The (001) facet of rock-salt yttrium antimonide [Fm-3m, No. 225] (thickness t = 18.4 Å) was studied in hybrid DFT (HSE06), where its calculated band gap equals 0.00 eV. MgNi2P2 [I4/mmm, No. 139] was studied in MACE-MPA-0 (machine-learned potential), where its bulk modulus equals 128 GPa. The (110) surface of Nb4W3Mo4 [C2/m] (4.4 Å film) was studied in DFT-PBEsol, where its surface energy equals 3.10 J/m². Within r²SCAN+rVV10, C-site B (next to 3 Ta and 3 W) in TaWMo2C4 [P3m1, No. 156] (on 1 of 16 sublattice sites) is found to have a density of states within about 0.4 eV of the Fermi level of 0.366 states/eV per atom. Within r²SCAN+D3(BJ), HfSnPtSe6 [Cm, No. 8] is found to have a calculated band gap of 0.99 eV. The (10-10) surface of TaCrAlC [P63mc] (7.7 Å film) was studied in hybrid DFT (HSE06), where its calculated band gap equals 0.00 eV. La-site Ba in LaYIrZn [F-43m, No. 216] (on 1 of 8 sublattice sites) was studied in DFT (r2SCAN), where its density of states within about 0.4 eV of the Fermi level equals 0.549 states/eV per atom. The (100) facet of Na4GaI5 [C2/m, No. 12] (thickness t = 13.1 Å) was studied in SCAN (remark: doubtful: it includes the strain energy of another functional's geometry), where its surface energy equals 0.30 J/m². Within r²SCAN+rVV10, Ta substituting for Y in YNiGe [Pnma] (1 in 8) is found to have a substitution energy of 1.86 eV. Within HISS, neutral Si on the Mo site (site 1 of 3) in MoSiC2 [P1, No. 1] (simulation box of 24 atoms) is found to have a density of states within about 0.4 eV of the Fermi level of 0.143 states/eV per atom. Within DFT-PBEsol, Au-site In in A15 Ta3Au (on 1 of 8 sublattice sites) is found to have a substitution energy of 0.68 eV. Within PBEsol+D3, CaCuF5 [C2/c, No. 15] (remark: not the ground state; doubtful: the moment doesn't fit the electron count, so bands are partly filled on this k-mesh) is found to have a largest spin moment on one atom of 0.822 μB. Ge-site Pb in LaPtGeSi [P2_1/m, No. 11] (on 1 of 8 sublattice sites) was studied in DFT (r2SCAN), where its lattice constant a equals 4.370 Å, its lattice constant b equals 4.367 Å, its lattice constant c equals 8.968 Å, its mean distance from the doped site to its 3 nearest neighbours equals 2.720 Å and its change in volume per atom equals 1.907 %. HfSSe [P2_1/m, No. 11] was studied in HSEsol, where its calculated band gap equals 1.20 eV. Within DFT-PBEsol, ordered Zn0.5Hg0.5S0.5Se0.5 [Cc, No. 9] is found to have a mean distance from Hg to its 4 nearest neighbours of 2.601 Å and a mean distance from Zn to its 4 nearest neighbours of 2.386 Å. Mg-site Li in cubic magnesium peroxide (on 1 of 16 sublattice sites) was studied in DFT (r2SCAN), where its substitution energy equals 3.60 eV.